When the band of the O-H stretch of hydrogen-bonded OH bonded to Si (the higher in wavenumber of 2 such; one mode per cell) at the reacting site after the step O-Ru(EtCp)* + N2H4 → O-Ru(NHNH2)* + EtCpH (earlier: Ru(EtCp)(dmpd) binds at O-H and loses dmpd as Hdmpd; dmpd = 2,4-dimethylpentadienyl) on α-cristobalite SiO<sub>2</sub>(101) surface with 4.9 single silanol groups per nm² (cell covering 1.6 square nanometres) is calculated with PBEsol (remark: not checked against measurements; the product may have lower forms), the infrared intensity I<sub>⊥</sub> (per cell, field perpendicular to the surface plane) is 15 km/mol.